Simulation summary

intermetallic MoCo₃Al₂ in P4/mmm, (1 0 1)-oriented surface, 5.2 Å film
functional: PET-OMat-S (machine-learned potential)
surface energy: 2.60 J/m2

Ti₃TaGa₂C₂ (titanium tantalum gallium carbide) in P3m1, (11-20)-oriented surface, 7.6 Å film
functional: HSE06
remark: doubtful: it includes the strain energy of another functional's geometry
surface energy: 2.74 J/m2

MgBeZnTe₃ (magnesium beryllium zinc telluride) in P3m1, (11-20)-oriented surface, 10.6 Å film
functional: HSE06
surface energy: 0.25 J/m2

AuGeP₂ in I-42d, (1 1 0)-oriented surface, 3.9 Å film
functional: HSE06
remark: doubtful: it includes the strain energy of another functional's geometry
surface energy: 0.59 J/m2